According to r²SCAN, monoclinic NaAc2TaO6 in P2_1/c has a formation energy of -3.34 eV/atom.

At the r2SCAN+rVV10 level, monoclinic AuS3O9F3 in P2_1/c shows a formation energy of -1.29 eV/atom.

According to r2SCAN+U, triclinic Cu3TiF8 in P1 has a formation energy of -2.36 eV/atom.

According to r2SCAN+rVV10, monoclinic MnAs2S4 in C2/m has a formation energy of -0.41 eV/atom.